At the DFT (r2SCAN) level, Mg at the Σ17(410)[001] STGB in fcc Cu (substituting for Cu 2.2 Å from the boundary plane, one solute atom per 0.79 nm²) (remark: this method missed its lab check) shows a solute binding energy relative to a substitutional site in bulk Cu, negative if bound of -0.13 eV. According to DFT (r2SCAN), Ta segregant at the N-terminated Cu(111)/TiN(111) coincidence interface (substituting for Cu 0.4 Å from the interface plane, one solute atom per 0.66 nm², matched at 4:3 surface cells, rotated by 30°, TiN strained by -2.4% and -2.4%) (remark: not checked against measurements; an idealized interface, with no sites tried inside the TiN; the two sides sheared, so it depends on the coverage) has a solute binding energy relative to a substitutional site in bulk Cu, negative if bound of -2.48 eV.